HISS gives an interstitial manganese atom in zinc-blende Si0.5Ge0.5 (chemically ordered alloy, total spin moment of 5 μ_B in the +2 charge state and 4 μ_B in the +1 charge state) (remark: such values missed their lab check) an E_em for electron capture at q = +2 (vertical, if radiative) of 0.69 eV, a vertical absorption energy for exciting an electron from the defect at charge +1 to the conduction band of 0.90 eV, a vertical emission energy for radiative capture of a hole by the defect in charge state +1 of 0.45 eV and a vertical optical ionization energy, hole to the valence band, initial charge state +2 of 0.66 eV. HISS predicts that a pair made of a lanthanum-for-hafnium substitution and a missing oxygen atom in m-hafnium dioxide (on O bonded to 3 Hf at 2.08 Å on average, magnetization 0 μB per cell at charge +1 and 1 μB per cell at charge 0) (remark: the host also self-traps holes; such values missed their lab check) has a vertical emission energy for radiative capture of a hole by the defect in charge state 0 of 3.26 eV and a vertical optical ionization energy, hole to the valence band, initial charge state +1 of 5.94 eV. r²SCAN gives an interstitial carbon atom in alpha-quartz silicon dioxide (P3221, No. 154) (total magnetic moment 0 μB for q = 0 and 1 μB for q = -1) (remark: such energies were too low in their lab check) an E_em for electron capture at q = 0 (vertical, if radiative) of 0.26 eV, a vertical absorption energy for exciting an electron from the defect at charge -1 to the conduction band of 4.02 eV, a vertical emission energy for radiative capture of a hole by the defect in charge state -1 of 2.59 eV and a vertical optical ionization energy, hole to the valence band, initial charge state 0 of 6.35 eV. HISS predicts that interstitial Ir in β-Si3N4 (P63/m) (net spin 0 μB at charge +3 and 1 μB at charge +2) (remark: such values missed their lab check) has an E_em for electron capture at q = +3 (vertical, if radiative) of 4.52 eV and a vertical optical ionization energy, hole to the valence band, initial charge state +3 of 2.11 eV. HSE06 predicts that a chromium-for-aluminum substitution in alpha-aluminium oxide (R-3c, No. 167) (total magnetic moment 1 μB for q = +2 and 2 μB for q = +1) (remark: such energies were too low in their lab check) has an E_em for electron capture at q = +2 (vertical, if radiative) of 6.66 eV and a vertical optical ionization energy, hole to the valence band, initial charge state +2 of 1.45 eV. DD-r2SCAN predicts that Zn on Si's site next to interstitial Fe in diamond cubic Si (Fd-3m) (net spin 4 μB at charge 0 and 3 μB at charge -1) (remark: such values missed their lab check) has an E_em for electron capture at q = 0 (vertical, if radiative) of 0.35 eV, a vertical absorption energy for exciting an electron from the defect at charge -1 to the conduction band of 0.52 eV, a vertical emission energy for radiative capture of a hole by the defect in charge state -1 of 0.63 eV and a vertical optical ionization energy, hole to the valence band, initial charge state 0 of 0.80 eV. HISS gives interstitial H in monoclinic ZrO2 (P21/c) (net spin 1 μB at charge 0 and 0 μB at charge -1, in a metastable form at charge -1) (remark: one charge is never the lowest (negative U); a lower electronic state was found; the host also self-traps holes; such values missed their lab check) a vertical emission energy for radiative capture of a hole by the defect in charge state -1 of 5.26 eV. DD-r2SCAN gives a vacancy of O in InGaZnO4 (P2/m) (with its cations ordered, on the O site with 3 In + 1 Zn neighbours at a mean 2.12 Å, net spin 1 μB at charge +1 and 0 μB at charge 0, in a metastable form at charge 0) (remark: one charge is never the lowest (negative U); such values missed their lab check) an E_em for electron capture at q = +1 (vertical, if radiative) of 0.05 eV, a vertical absorption energy for exciting an electron from the defect at charge 0 to the conduction band of 2.23 eV, a vertical emission energy for radiative capture of a hole by the defect in charge state 0 of 1.85 eV and a vertical optical ionization energy, hole to the valence band, initial charge state +1 of 4.03 eV.